Compound; Symmetry; Theory; Mean Si-site bond distance (CN = 12) [angstrom]
Au4InSi; C2; PBEsol; 3.024